Calculated properties

Task: estimate the r²SCAN+D4 result for orthorhombic silver(II) fluoride.
Answer: density of electronic states g(E) within roughly 0.4 eV on either side of the Fermi level 0.506 states/eV per atom

Q: What does DFT-PBE give for orthorhombic silicon carbide (space group #25) (ε_biax = +1.5% in the (100) plane)?
A: The density of electronic states g(E) within roughly 0.4 eV on either side of the Fermi level is 0.132 states/eV per atom.